Computed values

Crystal  Space group  Functional  Heat of formation [eV/atom]
BiInSe$_2$  R-3m  r²SCAN+rVV10  -0.43
MgW2CoP4  R3m  r²SCAN+rVV10  -0.46
Sc$_2$VN$_3$  P-3m1  DFT (r2SCAN)  -1.87
TiSnSi  P2$_1$  DFT (r2SCAN)  -0.45